Simulation summary

According to ωB97X-D3(BJ), gaseous CoF(CO)⁻ (doublet, anion of: carbonylfluorocobalt) has a zero-point energy of 0.266 eV, a lowest harmonic wavenumber of 108 cm-1 and a highest harmonic wavenumber of 1937 cm-1.
According to ωB97X-D3(BJ), gaseous MgI(OH)⁻ (doublet, anion of: hydroxoiodomagnesium) has a zero-point energy of 0.351 eV.
At the ωB97X-D3(BJ) level, gaseous HfEtCl2⁻ (singlet, anion of: dichloro(ethyl)hafnium) shows a zero-point energy of 1.752 eV.
According to ωB97X-D3(BJ), gaseous SrH2⁻ (doublet, anion of: strontium dihydride) has a zero-point energy of 0.150 eV.
At the ωB97X-D3(BJ) level, gaseous GaHMeCl (name: chlorohydrido(methyl)gallium) shows a zero-point energy of 1.199 eV, a lowest harmonic wavenumber of 35 cm-1 and a highest harmonic wavenumber of 3166 cm-1.
At the ωB97X-D3(BJ) level, gaseous Zn(vinyl)2⁻ (doublet, anion of: divinylzinc) (remark: the ion is at best metastable) shows a zero-point energy of 2.205 eV.
According to ωB97X-D3(BJ), gaseous GaMe2(hfac)⁻ (doublet, anion of: (hexafluoroacetylacetonato)dimethylgallium) has a zero-point energy of 3.719 eV.
According to ωB97X-D3(BJ), gaseous CFI2 (name: fluorodiiodomethyl radical) has a zero-point energy of 0.191 eV.
According to ωB97X-D3(BJ), gaseous InH2(NMe3)⁻ (singlet, anion of: dihydrido(trimethylamine)indium) has a zero-point energy of 3.572 eV.
According to ωB97X-D3(BJ), gaseous Si(allyl)F3⁺ (doublet, cation of: (allyl)trifluorosilane) has a zero-point energy of 2.164 eV.
At the ωB97X-D3(BJ) level, gaseous HfCl4(PH3) (name: tetrachloro(phosphine)hafnium) shows a zero-point energy of 0.881 eV.
According to ωB97X-D3(BJ), gaseous Te(OH)(OiPr)⁻ (doublet, anion of: hydroxo(isopropoxo)tellurium) has a zero-point energy of 2.977 eV.